Computed values

With r²SCAN+rVV10, we obtain for pseudomorphic nickel on face-centred cubic cobalt (100) (2 ML) a workfunction of 5.04 eV, a closest film–substrate contact to Co, first film layer of 2.48 Å, a QTAIM (Bader) charge per atom of the first layer of -0.06 e, an absolute value of the Hirshfeld-projected spin moment per atom, top layer of 0.76 μB and a d-band center (εd) of the topmost layer relative to EF of -1.61 eV.

With RPBE//r²SCAN+rVV10, we obtain for initially bare Mo(110), after adsorbing 7.2 F per nm² (0.84 nm² cell) (remark: r2SCAN+rVV10 missed its lab check on level shifts) a surface work function of 4.66 eV and a work function shift with respect to the unmodified surface of 0.27 eV.

Calculations on CH3/Ti5Si3(0001), Si/Ti-terminated surface (cell cross-section 1.44 nm^2) with rev-vdW-DF2 (remark: the program warned about an electronic state) yield a work function at an adsorbate density of 0.7 nm⁻² of 4.37 eV, a q_Bader per adsorbate (average, 0.7 nm⁻²) of -0.67 e, a work function at an adsorbate density of 5.6 nm⁻² of 3.81 eV, a q_Bader per adsorbate (average, 5.6 nm⁻²) of -0.66 e, a work function at an adsorbate density of 6.9 nm⁻² of 3.69 eV and a q_Bader per adsorbate (average, 6.9 nm⁻²) of -0.66 e.

With rev-vdW-DF2, we obtain for an adlayer of CH3C on Ni/Si-terminated NiSi(010) (axes b < a < c) (1.16 nm² cell) a work function at an adsorbate density of 0.9 nm⁻² of 4.79 eV, a q_Bader per adsorbate (average, 0.9 nm⁻²) of -1.45 e, a work function at an adsorbate density of 1.7 nm⁻² of 4.58 eV, a q_Bader per adsorbate (average, 1.7 nm⁻²) of -1.45 e, a work function at an adsorbate density of 3.5 nm⁻² of 4.19 eV and a q_Bader per adsorbate (average, 3.5 nm⁻²) of -1.44 e.

Calculations on a freestanding 0.75 nm (100) film of AlIr (Pm-3m) (5 atomic planes thick, aluminum outermost on each side) with RPBE on rescaled r²SCAN geometries (remark: this method missed its lab check on elements' work functions) yield a WF of 4.08 eV.

With PBEsol on rescaled r²SCAN geometries, we obtain for a freestanding 0.44-nm-diameter nanowire oriented along the [001] direction of PtSi (Pnma) (wire stoichiometry Pt3Si3, 6 atoms in the 1D unit cell) (remark: this method missed its lab check on elements' work functions; partly reconstructed from the ideal cut; counted from a Fermi level inside its gap) a WF of 4.52 eV.

With rev-vdW-DF2, we obtain for a cyclopentadienyl (Cp) adlayer on Pt(111) (cell cross-section 1.69 nm^2) a work function at an adsorbate density of 2.4 nm⁻² of 3.76 eV, a q_Bader per adsorbate (average, 2.4 nm⁻²) of -0.02 e, a work function at an adsorbate density of 3.0 nm⁻² of 3.68 eV, a q_Bader per adsorbate (average, 3.0 nm⁻²) of -0.05 e, a work function at an adsorbate density of 4.1 nm⁻² of 3.97 eV and a q_Bader per adsorbate (average, 4.1 nm⁻²) of -0.10 e.

Calculations on OH adlayer/β-Mo2N(001) (Mo/N-terminated) (cell cross-section 1.08 nm^2) with rev-vdW-DF2 yield a work function at an adsorbate density of 16.7 nm⁻² of 5.21 eV and a q_Bader per adsorbate (average, 16.7 nm⁻²) of -0.53 e.

With rev-vdW-DF2, we obtain for an adlayer of NH on Al-terminated NiAl(100) (1.0 nm² cell) (remark: the surface itself rearranges; lies above a mixture of thinner and denser layers in rev-vdW-DF2; may be far too high, as forms that rebuild the surface were set aside) a work function at an adsorbate density of 10.0 nm⁻² of 2.63 eV and a q_Bader per adsorbate (average, 10.0 nm⁻²) of -1.63 e.

Calculations on the clean Al(110) surface after uptake of 8.9 S atoms/nm² (0.90 nm^2 surface supercell) with r²SCAN+rVV10 (remark: a rebuilt layer, which a real surface needn't reach; this method missed its lab check on level shifts) yield a surface work function of 4.32 eV and a work function shift with respect to the unmodified surface of 0.14 eV.

With rev-vdW-DF2, we obtain for NH2/RhSi(011) adlayer system with Si termination (MnP-type, b < a < c) (cell cross-section 1.58 nm^2) (remark: the surface itself rearranges; may be far too high, as forms that rebuild the surface were set aside) a work function at an adsorbate density of 13.9 nm⁻² of 2.40 eV and a q_Bader per adsorbate (average, 13.9 nm⁻²) of -0.65 e.

With r²SCAN+rVV10, we obtain for an inhibitor layer of butylamine (bound by BuNH2 → C4H10N* + ½ H2) on Ru (0001), bare (0.6 molecules per nm² in a 1.57 nm² surface cell) a work function (WF) of 4.24 eV.